Calculated properties

| Crystal | Space group | System | Method | Mg site moment, m(Mg) [μB] | Relaxation volume ΔV_rel [Å^3] | Shortest magnesium-silicon distance [Å] | Shortest magnesium-titanium distance [Å] |
|---|---|---|---|---|---|---|---|
| titanium disilicide | #63 | added Mg atom, having taken the site of one Si, which it pushed off | r2SCAN meta-GGA | 0 | 25.5 | 2.42 | 2.59 |